According to DFT-r2SCAN, a neutral Cu vacancy (site 4 of 4) in InCu7O4 in C2/m (24-atom cell) has a calculated widest gap near the Fermi level of 0.415 eV and a calculated gap between filled and empty levels of 0.000 eV. At the DFT-HSE06 level, Bi substituting for Se (site 1 of 2) in Cd3S2Se in Cm (25% Bi) (remark: doubtful: a missing or small moment may come from starting with too little spin, or none) shows a calculated widest gap near the Fermi level of 0.498 eV, a calculated gap between filled and empty levels of 0.000 eV, a net spin moment of the cell of 0.000 μB and a largest spin moment on one atom of 0.000 μB. According to PBE0, In4Te2SeS in P3m1 has a calculated widest gap near the Fermi level of 1.333 eV and a calculated gap between filled and empty levels of 1.333 eV. At the DFT-PBEsol level, In3Ga2P4As in R3m shows a calculated widest gap near the Fermi level of 0.437 eV and a calculated gap between filled and empty levels of 0.437 eV. At the HSE06@PBE level, neutral Ta_{Nb} in Li2TaNbO6 in R3 (simulation box of 40 atoms) shows a calculated widest gap near the Fermi level of 5.498 eV and a calculated gap between filled and empty levels of 5.498 eV. At the PBEsol+U level, neutral Ti_{Sr} in cubic perovskite strontium titanate (simulation box of 40 atoms) shows a calculated widest gap near the Fermi level of 1.234 eV and a calculated gap between filled and empty levels of 0.644 eV. Experiment gives undoped SrTiO3 (Pm-3m) a band gap of 3.2 eV (298 K). According to DFT-PBE, zinc-blende silicon carbide has a calculated widest gap near the Fermi level of 1.381 eV and a calculated gap between filled and empty levels of 1.381 eV. In experiments on it, the band gap is 2.4 eV (beta). At the HSE06@PBE level, neutral V_{O} (site 4 of 4) in Mg4GeSiO8 in P3m1 (simulation box of 28 atoms) shows a calculated widest gap near the Fermi level of 4.164 eV and a calculated gap between filled and empty levels of 4.164 eV. According to DFT-r2SCAN, Ga_{Cd} in CdSnF6 in R-3 (1/4 substitution) has a calculated widest gap near the Fermi level of 4.169 eV and a calculated gap between filled and empty levels of 0.000 eV. At the AM05 level, Li2PNO2 in Cmc2_1 shows a calculated widest gap near the Fermi level of 5.947 eV and a calculated gap between filled and empty levels of 5.947 eV. According to HSE03, K_{Ba} in BST50 in Cm (1/4 substitution) has a calculated widest gap near the Fermi level of 3.125 eV, a calculated gap between filled and empty levels of 0.000 eV and a largest spin moment on one atom of 0.057 μB. In experiments on Ba0.5Sr0.5TiO3 (alloy, Pm-3m), the optical gap is 3.05 eV (film, spin-coated at 5500 rpm on Si, annealed at 850 C, Tauc plot from reflectance). At the DFT-PBEsol level, Cd_{Al} in AlBN2 in Pmc2_1 (1/8 substitution) (remark: doubtful: the moment doesn't fit the electron count, so bands are partly filled on this k-mesh) shows a calculated widest gap near the Fermi level of 3.409 eV and a calculated gap between filled and empty levels of 0.000 eV. At the PBEsol0 level, K substituting for Ba in cubic BaSnO3 in Pm-3m (25% K) (remark: doubtful) shows a calculated widest gap near the Fermi level of 1.973 eV, a net spin moment of the cell of 0.250 μB and a largest spin moment on one atom of 0.021 μB. Experimentally, undoped BaSnO3 (perovskite, Pm-3m) has a band gap of 3.1 eV. At the DFT-PBEsol level, GaB3As3Sb in Pmm2 shows a calculated widest gap near the Fermi level of 0.208 eV and a calculated gap between filled and empty levels of 0.208 eV. According to DFT-HSE06, neutral V_{I} in CsTlClI in P4mm (simulation box of 32 atoms) has a calculated widest gap near the Fermi level of 2.089 eV, a net spin moment of the cell of 1 μB and a largest spin moment on one atom of 0.043 μB. At the HSE06@PBE level, Ge_{Pb} in rock-salt lead selenide (1/16 substitution) shows a calculated widest gap near the Fermi level of 0.699 eV and a calculated gap between filled and empty levels of 0.699 eV. In the lab, undoped PbSe (cubic, Fm-3m) shows a band gap of 0.27 eV (300 K).